DFT (LDA) gives AuRb4Br2Cl [P2/m] a formation energy from the elements of -1.62 eV atom⁻¹.

r2SCAN+rVV10 gives Sb replacing Bi (Sb_Bi) (site 2 of 2) in Bi2Ag2O2SSe [P4mm] (1 of 8 replaced) (remark: doubtful: it includes the strain energy of another functional's geometry) a ΔE_sub of 0.35 eV.

In the lab, bulk CdSe (α, P63mc) shows a band gap of 1.74 eV (298 K). hybrid DFT (HSE06) predicts that a (1 0 0) slab of CdSe [P42/mnm] (11.1 Å slab) has a theoretical minimum direct band gap of 2.049 eV.

hybrid DFT (HSE06) gives Al3GaB2As6 [P3m1] a theoretical width of the largest electronic gap close to E_F of 0.962 eV and a theoretical E_LUMO − E_HOMO of 0.962 eV.

HSE06+D3 predicts that an atomically thin sheet of Mn2PbI6 [C2/m] (2-layer) has an avg. NN distance r_NN of 2.953 Å, an out-of-plane distance between the outermost atoms of 10.82 Å and a mean layer spacing of 7.156 Å.

PBEsol+SOC gives NiCo2PdGe2 [P3m1] a density of states N(E) averaged over approximately E_F ± 0.2 eV of 0.719 states/eV per atom, a largest single-site spin moment (m_max) of 0.203 μ_B and a maximum absolute m_orb over all atomic sites of 0.013 μ_B.

N12 predicts that Nb7BaO9 [P4/mmm] has a density of states N(E) averaged over approximately E_F ± 0.4 eV of 0.286 states/eV per atom.

DFT (r2SCAN) gives NiCaSi3 [I4mm] a density of states N(E) averaged over approximately E_F ± 0.2 eV of 0.273 states/eV per atom.

r2SCAN+D3(BJ) gives a neutral Cu interstitial (Cu_i) in Sn4Cu2ZrHf [P4mm] (32-atom cell, chemical potentials of the pure elements) an E_form of 1.04 eV.

hybrid DFT (HSE06) predicts that B replacing Si (B_Si) (site 5 of 8) in ordered Si0.5Ge0.1875Sn0.3125 [P1] (1 of 16 replaced) has a theoretical width of the largest electronic gap close to E_F of 0.401 eV and a theoretical E_LUMO − E_HOMO of 0.000 eV.

hybrid DFT (HSE06) gives In2Au3Pd2Ni2 [Cm] a volume of 15.9 Å³/atom.

r2SCAN+SOC gives Ge replacing P (Ge_P) (site 3 of 3) in ordered GaP0.875As0.125 [Fmm2] (1 of 14 replaced) a theoretical width of the largest electronic gap close to E_F of 1.258 eV and a theoretical E_LUMO − E_HOMO of 0.000 eV.

DFT (r2SCAN) gives a (1 1 1) slab of Cs2PoAt6 [Fm-3m] (20.7 Å slab) an E_vac − E_CBM of 4.34 eV.

PET-MAD-S 1.6 (machine-learned potential) predicts that Rh2Pt7 [P-31m] has a bulk modulus B_0 of 224 GPa.

DFT (r2SCAN) gives a neutral Se-on-Au antisite in KNaAu2Se2 [Amm2] (24-atom cell) a net spin magnetic moment per cell of 1 μ_B and a largest single-site spin moment (m_max) of 0.196 μ_B.

DFT (r2SCAN) predicts that HfBi2SrS5O [P1] has a crystallographic density D_x of 5.599 g cm⁻³, an avg. NN distance r_NN of 2.405 Å, a lattice parameter a of 6.573 Å, a lattice constant b of 7.054 Å, a unit cell dimension c of 7.295 Å and an average O nearest-neighbor distance of 1.958 Å.

DFT (PBEsol) predicts that a neutral vacancy on the Mn sublattice (V_Mn) in Rh3MnCa2 [R-3m] (36-atom cell, chemical potentials of the pure elements) has an E_form of 1.26 eV.

PBEsol+SOC gives CuCo3 [P4/mmm] a density of states N(E) averaged over approximately E_F ± 0.2 eV of 1.127 states/eV per atom, a largest single-site spin moment (m_max) of 1.603 μ_B and a maximum absolute m_orb over all atomic sites of 0.083 μ_B.

hybrid DFT (HSE06) predicts that Mo replacing W (Mo_W) (next to 8 Nb) in ordered Ta0.25Nb0.75W [Pmmm] (doped with 25% molybdenum) has a density of states N(E) averaged over approximately E_F ± 0.4 eV of 0.617 states/eV per atom.

DFT (r2SCAN) predicts that neutral Hf on the Zr site (Hf_Zr) (site 1 of 2) in MoZr2Hf2C5 [R3m] (supercell of 30 atoms) (remark: doubtful: the cells may differ in a second way, such as a distortion that only some of them made, so their differences needn't come from the stated change) has a density of states N(E) averaged over approximately E_F ± 0.4 eV of 0.189 states/eV per atom.

DFT (LDA) gives Re substituting for Pb in PbO2 [Pnma] (1 in 8) (remark: doubtful: it includes the strain energy of another functional's geometry) a ΔE_sub of -2.55 eV.

DFT (PBEsol) gives Hf2AsP [R-3m] a formation energy from the elements of -1.17 eV atom⁻¹.

hybrid DFT (HSE06) predicts that ordered Cd0.8Zn0.2Te [I-4] has a formation energy from the elements of -0.60 eV atom⁻¹.

DFT (PBEsol) gives AlZn2Y2 [P4/mbm] a formation energy from the elements of -0.41 eV atom⁻¹.